Calculated properties

Within DFT-r2SCAN, an In atom (bonded to 6 O; to 5 O without the defect; 2.70 Å from the defect) at interstitial H (charge +1; as a hydroxyl; nearest metals In at 2.7 Å, In at 2.8 Å, In at 2.9 Å, In at 3.0 Å and In at 3.1 Å) in amorphous In-Ga-Zn oxide (In:Ga:Zn = 4:1:1) (remark: such values missed their lab check, which had only other elements; a learned potential made the glass; includes a lasting rearrangement of the glass) is found to have a ¹¹⁵In NMR quadrupolar coupling parameter C_Q of -269 MHz and an asymmetry parameter η of the electric field gradient tensor of 0.29.

Within HSE06 on r²SCAN geometries, an In atom (bonded to 5 O; 3.73 Å from the defect) at interstitial H (charge -1; as a hydroxyl; nearest metals In at 2.6 Å, In at 2.7 Å, Ga at 2.9 Å, Ga at 3.0 Å and Ga at 3.2 Å) in amorphous In-Ga oxide (In:Ga = 1:2) (remark: such values missed their lab check, which had only other elements; a learned potential made the glass; metals trap two of the electrons, and in HSE06 such forms are almost never as stable as charge +1; includes a lasting rearrangement of the glass) is found to have a ¹¹⁵In NMR quadrupolar coupling parameter C_Q of -171 MHz.

Within LAK on r²SCAN geometries, an In atom (bonded to 5 O; 3.97 Å from the defect) at interstitial H (charge -1; as H on metal; nearest metals In at 1.9 Å, In at 1.9 Å, Ga at 3.2 Å, Ga at 3.2 Å and Zn at 3.3 Å) in low-density amorphous structure of InGaZnO4 at 4.75 grams per cubic centimetre (remark: such values missed their lab check, which had only other elements; a learned potential made the glass; usually not the lowest form at this charge; includes a lasting rearrangement of the glass) is found to have a ¹¹⁵In NMR quadrupolar coupling parameter C_Q of -234 MHz.

Within DFT-r2SCAN, an In atom (bonded to 6 O; 2.83 Å from the defect) at interstitial H (charge +1; as a hydroxyl; nearest metals In at 2.4 Å, In at 2.8 Å, Zn at 2.8 Å, In at 2.8 Å and In at 2.9 Å) in In-Ga-Zn oxide (amorphous, 3:1:1 metal atomic ratio) (remark: such values missed their lab check, which had only other elements; a learned potential made the glass) is found to have a ¹¹⁵In NMR quadrupolar coupling parameter C_Q of 172 MHz and an asymmetry parameter η of the electric field gradient tensor of 0.69.

An In atom (bonded to 5 O at 2.07 to 2.27 Å) in amorphous In-Ga-Zn oxide (In:Ga:Zn = 10:1:1) (defect-free, quenched sample 3) was studied in DFT-r2SCAN (remark: such values missed their lab check, which had only other elements; a learned potential made the glass; the sign means little, as η is near 1), where its ¹¹⁵In NMR quadrupolar coupling parameter C_Q equals -282 MHz and its asymmetry parameter η of the electric field gradient tensor equals 0.96.

Within LAK on r²SCAN geometries, an In atom (bonded to 5 O; to 4 O without the defect; 2.53 Å from the defect) at interstitial H (charge +1; as a hydroxyl; nearest metals Zn at 2.4 Å, In at 2.5 Å, Zn at 2.6 Å, In at 2.7 Å and Ga at 3.0 Å) in In-Ga-Zn oxide (amorphous, 4:2:3 metal atomic ratio) (remark: such values missed their lab check, which had only other elements; a learned potential made the glass) is found to have a ¹¹⁵In NMR quadrupolar coupling parameter C_Q of 305 MHz.

An In atom (bonded to 6 O at 2.10 to 2.60 Å) in In-Ga-Zn oxide (amorphous, 2:1:1 metal atomic ratio) (quenched, defect-free, sample ID 7) was studied in LAK on r²SCAN geometries (remark: such values missed their lab check, which had only other elements; a learned potential made the glass), where its ¹¹⁵In NMR quadrupolar coupling parameter C_Q equals 148 MHz.

An In atom (bonded to 6 O; 3.83 Å from the defect) at an O vacancy holding one H (charge +1; as H on metal; the missing O was bonded to 2 In and 1 Zn; nearest metals Zn at 1.9 Å, In at 1.9 Å, In at 2.1 Å, Zn at 3.4 Å and Zn at 3.5 Å) in amorphous In-Zn oxide (In:Zn = 1:1) was studied in LAK on r²SCAN geometries (remark: such values missed their lab check, which had only other elements; a learned potential made the glass), where its ¹¹⁵In NMR quadrupolar coupling parameter C_Q equals -147 MHz.

An In atom (bonded to 5 O; to 6 O without the defect; 2.51 Å from the defect) at an O vacancy (charge +2; the missing O was bonded to 1 In and 2 Ga; nearest metals Ga at 2.4 Å, In at 2.5 Å, Ga at 2.9 Å, Ga at 2.9 Å and Ga at 3.3 Å) in amorphous In-Ga-Zn oxide (In:Ga:Zn = 1:4:1) was studied in HSE06 on r²SCAN geometries (remark: such values missed their lab check, which had only other elements; a learned potential made the glass), where its ¹¹⁵In NMR quadrupolar coupling parameter C_Q equals 228 MHz.

Within DFT-r2SCAN, an In atom (bonded to 5 O; 3.21 Å from the defect) at an O vacancy (charge +2; the missing O was bonded to 2 In and 1 Ga; nearest metals In at 2.1 Å, Ga at 2.5 Å, In at 2.6 Å, In at 3.2 Å and In at 3.3 Å) in amorphous oxide of In and Ga in the atomic ratio 1:1 (remark: such values missed their lab check, which had only other elements; a learned potential made the glass; includes a lasting rearrangement of the glass) is found to have a ¹¹⁵In NMR quadrupolar coupling parameter C_Q of 265 MHz and an asymmetry parameter η of the electric field gradient tensor of 0.40.

An In atom (bonded to 5 O and 1 H; to 6 O without the defect; 2.01 Å from the defect) at an O vacancy holding two H (charge 0; as two H on metals; the missing O was bonded to 3 In; nearest metals In at 2.0 Å, In at 2.1 Å, In at 2.3 Å, In at 2.8 Å and In at 3.3 Å) in amorphous oxide of In and Zn in the atomic ratio 5:1 was studied in DFT-r2SCAN (remark: such values missed their lab check, which had only other elements; a learned potential made the glass), where its ¹¹⁵In NMR quadrupolar coupling parameter C_Q equals -145 MHz and its asymmetry parameter η of the electric field gradient tensor equals 0.89.

An In atom (with a share of the trapped electrons; neighbours O at 2.08, 2.16, 2.24 and 2.35 Å; nearest metal Ga at 2.70 Å; 2.13 Å from the defect) at an O vacancy holding one H (charge -1; as H on metal; the missing O was bonded to 3 Ga; nearest metals Ga at 1.4 Å, In at 2.1 Å, Zn at 2.4 Å, Ga at 3.3 Å and Ga at 3.4 Å) in In-Ga-Zn oxide (amorphous, 1:3:2 metal atomic ratio) was studied in DFT-r2SCAN (remark: such values missed their lab check, which had only other elements; a learned potential made the glass; metals trap two of the electrons, and in HSE06 such forms are almost never as stable as charge +1), where its ¹¹⁵In NMR quadrupolar coupling parameter C_Q equals -261 MHz and its asymmetry parameter η of the electric field gradient tensor equals 0.32.